{"formula": "La-Ti-Co-Ir compound LaTi2CoIr", "sg": "Cmcm, orthorhombic", "xc": "optPBE-vdW", "electronic DOS in a window of about ±0.4 eV centered on the Fermi energy [states/eV per atom]": 0.924, "maximum zone-centre vibrational frequency of the computational cell [cm-1]": 306.1}
{"formula": "indium aluminum telluride (InAlTe3)", "sg": "C2/m, monoclinic", "xc": "rVV10", "remark": "without LO-TO splitting", "top zone-centre optical mode [cm-1]": 306}
{"formula": "KCdCl2Br", "sg": "P4/mmm", "xc": "hybrid DFT (HSE06)", "electron band mass [m0]": 0.24}
{"formula": "Ga4In2P3Sb3", "sg": "P3m1, trigonal", "xc": "DFT (LDA)", "remark": "doubtful: it includes the strain energy of another functional's geometry", "E_f [eV atom⁻¹]": -0.17}
{"formula": "Al4AsSb3", "sg": "P3m1, trigonal", "case": "[0001] axis strained uniaxially by +3%", "xc": "DFT (LDA)", "remark": "doubtful: the gap is so narrow that the bands may be crossed or inverted", "calculated smallest valence-to-conduction band gap at the same k-point [eV]": 0.137}
{"formula": "Sc3YAs3S", "sg": "Amm2, orthorhombic", "xc": "PET-OMAD-S (machine-learned potential)", "E_f [eV atom⁻¹]": -1.63}
{"formula": "Na2Tl2Se5S", "sg": "Cm", "xc": "DFT (r2SCAN)", "remark": "doubtful: it relaxed to a cell whose proportions differ from the given one's by over 8%", "E_f [eV atom⁻¹]": -0.51}
{"formula": "potassium sodium vanadium oxide (KNa2VO4)", "sg": "I-42m, tetragonal", "xc": "r²SCAN+D3(BJ)", "remark": "doubtful", "harmonic average of the effective mass of holes over crystal directions [m0]": 3.521}
{"formula": "RbCrS2", "sg": "R3m", "case": "-2% biaxial strain in the (10-10) plane", "xc": "PBEsol+SOC", "total magnetic moment per atom [μ_B/atom]": 0.75}
{"formula": "YAsTe", "sg": "P4/nmm", "case": "at 1.5 GPa", "xc": "PET-OMat-S (machine-learned potential)", "remark": "without LO-TO splitting", "top zone-centre optical mode [cm-1]": 185}
{"formula": "ScZrRuIr", "sg": "F-43m", "xc": "WC", "remark": "doubtful", "average vF [10⁵ m/s]": 3.550}
{"formula": "Y3TeS2", "sg": "P-3m1, trigonal", "xc": "DFT (r2SCAN)", "c-axis resistivity–mean free path product [10⁻¹⁶ Ω m²]": 20.16}
{"formula": "ScGaAlN3", "sg": "P3m1", "case": "+0.5% uniaxial strain along [1-100]", "xc": "DFT (r2SCAN)", "atomic volume [Å3/atom]": 9.7}
{"formula": "BeHg3Te4", "sg": "P3m1", "xc": "DFT (PBEsol)", "E_f [eV atom⁻¹]": -0.12}
{"formula": "potassium hafnium tantalum oxide (K2HfTaO6)", "sg": "Fm-3m, cubic", "xc": "DFT (PBEsol)", "remark": "doubtful", "ρ(300 K) [μΩ·cm]": 36.0}
{"formula": "potassium tantalum ruthenium oxide (K2TaRuO6)", "sg": "Fm-3m, cubic", "xc": "DFT (PBEsol)", "total magnetic moment per atom [μ_B/atom]": 0.14}
{"formula": "NbAl2Mn3", "sg": "P4/mmm", "xc": "hybrid DFT (HSE06)", "second-order elastic constant C13 [GPa]": 49.48, "second-order elastic constant C33 [GPa]": 178.0, "second-order elastic constant C44 [GPa]": 77.81, "largest on-site spin moment [μ_B]": 4.045, "ν_VRH": 0.199, "aggregate compressional wave velocity VP [km s⁻¹]": 5.754}
{"formula": "TaV2N", "sg": "C2/m", "xc": "DFT (LDA)", "remark": "doubtful: it includes the strain energy of another functional's geometry", "E_f [eV atom⁻¹]": -0.93}
{"formula": "beryllium mercury zinc selenide (BeHg2Zn2Se5)", "sg": "I-4m2, tetragonal", "case": "[100] axis strained uniaxially by +2.4%", "xc": "DFT (r2SCAN)", "calculated smallest valence-to-conduction band gap at the same k-point [eV]": 0.787}
{"formula": "cesium sodium magnesium selenide (CsNaMgSe2)", "sg": "I-4m2, tetragonal", "xc": "DFT (PBEsol)", "E_f [eV atom⁻¹]": -1.16}
{"formula": "Mg2CdHg4S7", "sg": "R3m", "case": "+0.5% biaxial strain in the (0001) plane", "xc": "DFT (PBEsol)", "elastic strain energy [meV/atom]": 0.375, "half-trace of the in-plane stress tensor (compression negative) [GPa]": 0.491}
{"formula": "PbMg2SiAs4", "sg": "I-4, tetragonal", "xc": "DFT (PBEsol)", "remark": "without LO-TO splitting", "top zone-centre optical mode [cm-1]": 374}
{"formula": "Pd-Ag-Cu compound Pd3AgCu2", "sg": "P-3m1, trigonal", "xc": "MACE-MPA-0 (machine-learned potential)", "arithmetic mean of the Voigt and Reuss shear moduli [GPa]": 49.90, "Young's modulus E in the Hill approximation [GPa]": 133.4, "second-order elastic constant C11 [GPa]": 224.4, "second-order elastic constant C12 [GPa]": 101.7, "second-order elastic constant C13 [GPa]": 85.49, "second-order elastic constant C33 [GPa]": 230.5}
{"formula": "Ba4SbCl5", "sg": "Immm, orthorhombic", "case": "keeping the Ba4AsCl5 lattice", "xc": "DFT (r2SCAN)", "mean nearest-neighbour (NN) spacing [Å]": 3.145, "⟨dNN⟩ (Sb site, 6-fold coordination) [Å]": 3.353}
{"formula": "AgAcOS", "sg": "P4/nmm, tetragonal", "xc": "CAM-B3LYP", "calculated smallest valence-to-conduction band gap at the same k-point [eV]": 4.924, "arithmetic mean of the Voigt and Reuss shear moduli [GPa]": 33.64, "Young's modulus E in the Hill approximation [GPa]": 87.04, "second-order elastic constant C11 [GPa]": 145.5, "second-order elastic constant C12 [GPa]": 40.62, "second-order elastic constant C13 [GPa]": 46.81}
{"formula": "Ag-In-Sn compound AgInSn2", "sg": "P4/mmm, tetragonal", "xc": "PET-MAD-S 1.6 (machine-learned potential)", "arithmetic mean of the Voigt and Reuss shear moduli [GPa]": 8.29, "Young's modulus E in the Hill approximation [GPa]": 23.49, "second-order elastic constant C11 [GPa]": 69.02, "second-order elastic constant C12 [GPa]": 41.01, "second-order elastic constant C13 [GPa]": 42.84, "second-order elastic constant C33 [GPa]": 46.33}
{"formula": "indium selenide (InSe)", "sg": "R-3m, rhombohedral", "xc": "PBEsol+D3", "minimum optical phonon frequency ω_min at the Γ point (imaginary modes negative) [cm-1]": 40.72}
{"formula": "Al-Pd compound AlPd3", "sg": "Pm-3m, cubic", "xc": "EAM (force field)", "minimum optical phonon frequency ω_min at the Γ point (imaginary modes negative) [cm-1]": 116.8}
{"formula": "Mg-Nb-Ti compound MgNb2Ti", "sg": "P4/mmm, tetragonal", "xc": "HISS+SOC", "remark": "doubtful", "electronic DOS in a window of about ±0.2 eV centered on the Fermi energy [states/eV per atom]": 0.730, "average vF [10⁵ m/s]": 2.995}
{"formula": "scandium indium aluminum nitride (ScInAl2N4)", "sg": "P-4m2, tetragonal", "case": "(001) plane strained biaxially by +0.8%", "xc": "vdW-DF-cx", "atomic volume [Å3/atom]": 12.8}
{"formula": "Sc-Ti-Rh compound Sc3TiRh2", "sg": "P4mm, tetragonal", "xc": "r²SCAN+SOC", "atomic volume [Å3/atom]": 18.5}
{"formula": "Sn2AsS", "sg": "R-3m, rhombohedral", "xc": "MACE-MPA-0 (machine-learned potential)", "E_f [eV atom⁻¹]": -0.20}